PBEsol on HSE06 geometries run on c-elemental silicon, Au_{Si}-C_{Si} associate, charge -1, spin 1, about C3v symmetry, nucleus: Si with 4 Si at 2.36 Å, 6.22 Å from the atom with the most spin, mean of 3 alike (remark: the isotropic part lacks core polarization) finished: isotropic ²⁹Si hyperfine coupling a = -5.65 MHz, axial ²⁹Si hyperfine coupling b (A∥ = a + 2b) = -1.26 MHz